Crystal & Symmetry & Theory & Result \\
\hline
Cs2Hg(NO3)2 & C2/m & r2SCAN meta-GGA & electron DOS effective mass 1.7 m0; conduction band effective density of states Nc at room temperature 5.6e+19 per cm³; energy of the next conduction band above the lowest one 0.47 eV; hole mass 3.3 m0; hole density-of-states effective mass 7.5 m0; 300 K effective density of valence-band states NV 5.2e+20 per cm³ \\
TlCuUS3 & Cmcm & r2SCAN meta-GGA & electron DOS effective mass 2.3 m0; conduction band effective density of states Nc at room temperature 8.6e+19 per cm³; energy separation to the next conduction band of the same spin 0.26 eV; energy of the opposite-spin conduction band minimum above the CBM 1.02 eV; hole mass 8.6 m0; hole density-of-states effective mass 10 m0 \\
BaZrWO₆ & P-31c, #163 & r2SCAN meta-GGA & electron DOS effective mass 3.2 m0; conduction band effective density of states Nc at room temperature 1.4e+20 per cm³; energy of the next conduction band above the lowest one 0.04 eV; hole mass 1.4 m0; hole density-of-states effective mass 1.3 m0; 300 K effective density of valence-band states NV 3.7e+19 per cm³ \\
Mn₃O₂F₄ & C2/m, #12 & r2SCAN+U & electron DOS effective mass 8.5 m0; conduction band effective density of states Nc at room temperature 6.3e+20 per cm³; energy separation to the next conduction band of the same spin 0.09 eV; hole mass 5.0 m0; hole density-of-states effective mass 5.5 m0; 300 K effective density of valence-band states NV 3.2e+20 per cm³ \\